DFT results

intermetallic NbPt, (100) surface slab, ≈9 Å thick, Nb → Ti substitution at the outermost Nb sites by HSE06 hybrid DFT → density of states N(E) averaged over approximately EF ± 0.2 eV 0.818 states/eV per atom
orthorhombic mercury zinc selenide Hg2Zn3Se5 (No. 44) by r2SCAN+SOC → directionally averaged hole effective mass (harmonic mean) 0.136 mₑ
tetragonal cesium nickel hydride Cs2NiH4(100) (No. 139), film 12.2 angstroms in thickness by HSEsol → E_vac − E_CBM 1.47 eV
orthorhombic tantalum aluminum carbide Ta2AlC (No. 63) by r2SCAN meta-GGA → density of states N(E) averaged over approximately EF ± 0.4 eV 0.316 states/eV per atom
hexagonal Cr4ZnC2P (No. 187), In incorporated on the Zn sublattice, substituted fraction x = 1/4 by HSE12 → density of states N(E) averaged over approximately EF ± 0.4 eV 0.196 states/eV per atom, spin polarization around the Fermi energy -22.71 %, total spin moment ms of the cell 43.72 μB, maximum atom-resolved spin moment 2.847 μB
trigonal cesium sodium manganese hydride Cs2NaMnH6 (No. 164), neutral interstitial Cs, 60-site supercell by DFT (PBEsol) → total spin moment ms of the cell 11 μB, maximum atom-resolved spin moment 1.571 μB
tetragonal strontium cobalt nitride SrCo2N2 (No. 140), neutral vacant Co site, 30-atom simulation cell, with respect to the elemental phases by SevenNet-l3i5 (machine-learned potential) → E_f 0.42 eV
monoclinic Zn6SeTe5 (No. 6), neutral vacant Te site (site 4 of 5), 24-atom simulation cell, with respect to the elemental phases by HSE06 hybrid DFT (remark: doubtful: it includes the strain energy of another functional's geometry) → E_f 3.60 eV